DFT results

| Crystal | Method | Remark | Result |
|---|---|---|---|
| amorphous BC:H (25 at.% B, 48 at.% C and 27 at.% H, 2.213 g/cm3) | r2SCAN+rVV10 | a learned potential made the glass; the glass is under strong stress; this method failed its lab check; its conductivities tend to be low | thermal conductivity at 600 K from Allen-Feldman theory 2.01 W/(m·K) |
| amorphous Ge46As17Te24Se13 | r2SCAN+rVV10 | a learned potential made the glass; this method failed its lab check; its conductivities tend to be low | thermal conductivity at 100 K from Allen-Feldman theory 0.162 W/(m·K); thermal conductivity at 150 K from Allen-Feldman theory 0.172 W/(m·K); thermal conductivity at 200 K from Allen-Feldman theory 0.177 W/(m·K); thermal conductivity at 250 K from Allen-Feldman theory 0.179 W/(m·K); thermal conductivity at 400 K from Allen-Feldman theory 0.181 W/(m·K); thermal conductivity at 500 K from Allen-Feldman theory 0.182 W/(m·K) |
| amorphous Si28Sr26Al23Zr23 oxynitride with 44% N | r2SCAN+rVV10 | a learned potential made the glass; this method failed its lab check; its conductivities tend to be low | thermal conductivity at 100 K from Allen-Feldman theory 0.371 W/(m·K); thermal conductivity at 150 K from Allen-Feldman theory 0.507 W/(m·K); thermal conductivity at 200 K from Allen-Feldman theory 0.604 W/(m·K); thermal conductivity at 250 K from Allen-Feldman theory 0.675 W/(m·K); thermal conductivity at 400 K from Allen-Feldman theory 0.797 W/(m·K); thermal conductivity at 500 K from Allen-Feldman theory 0.838 W/(m·K) |
| amorphous Al–Si–O–N (38 at.% Al, 4.2 at.% Si, 42.1 at.% O and 15.6 at.% N) | r2SCAN+rVV10 | a learned potential made the glass; this method failed its lab check; its conductivities tend to be low | thermal conductivity at 100 K from Allen-Feldman theory 0.550 W/(m·K); thermal conductivity at 150 K from Allen-Feldman theory 0.885 W/(m·K); thermal conductivity at 200 K from Allen-Feldman theory 1.14 W/(m·K); thermal conductivity at 250 K from Allen-Feldman theory 1.34 W/(m·K); thermal conductivity at 400 K from Allen-Feldman theory 1.66 W/(m·K); thermal conductivity at 500 K from Allen-Feldman theory 1.77 W/(m·K) |